| Compound | Symmetry | Method | Result |
|---|---|---|---|
| FrNiPdF5 | Imma | r2SCAN+U | V/N 17 Å³/atom |
| orthorhombic InYGe | Cmcm | r²SCAN | V/N 23 Å³/atom |
| trigonal BiBaLiCl₆ | P312 | r2SCAN+rVV10 | conduction-band density-of-states effective mass 1.5 m_0; conduction band effective density of states Nc at 300 K 4.4e+19 cm^-3; energy difference between the first and second conduction bands 0.16 eV; hole effective mass mh* 7.5 m_0; effective hole mass for density of states calculations 10 m_0; valence band effective density of states Nv at 300 K 8.3e+20 cm^-3 |
| Sc3Ir4Sn | R-3m | r²SCAN | volume-specific absorption cross-section σ_abs/V of a small sphere in H₂O (400–700 nm) 16 μm²/μm³; volume-specific absorption cross-section σ_abs/V of a small sphere in H₂O (700–1350 nm) 4.6 μm²/μm³ |
| monoclinic Y₆O₅F₈ | P2₁/c | r²SCAN | average Bader volume per Y atom 12.2 Å3; average Bader volume per O atom 14.1 Å3; average Bader volume per F atom 13.1 Å3 |
| K2Cr2AsSe6 | C2/m | r2SCAN+rVV10 | E_VBM − E_VBM(opposite spin) 0.25 eV; CBM offset between the two spin channels 1.75 eV |
| orthorhombic Ag₂RaGeSe₄ | I222 | r2SCAN+rVV10 | V/N 27 Å³/atom |
| Na2NiInO4 | P2/m | r2SCAN+U | minimum Ni–O interatomic distance 1.93 Å; minimum In–O interatomic distance 2.13 Å; minimum Na–O interatomic distance 2.30 Å |
| cubic GaRuMnV | F4̄3m | r²SCAN | volume-specific absorption cross-section σ_abs/V of a small sphere in H₂O (400–700 nm) 9.9 μm²/μm³; volume-specific absorption cross-section σ_abs/V of a small sphere in H₂O (700–1350 nm) 3.7 μm²/μm³ |
| LaRh2Bi3 | Pmc21 | r²SCAN | density of states at the Fermi level with spin-orbit coupling 0.58 per eV per atom |
| KSb2O4(PO4) | C2/c | r2SCAN with spin–orbit coupling | r²SCAN bandgap including SOC 3.30 eV |
| monoclinic HfAg₃F₉ | Cc | r²SCAN | average Bader volume per Ag atom 16.9 Å3; average Bader volume per Hf atom 9.8 Å3; average Bader volume per F atom 13.1 Å3 |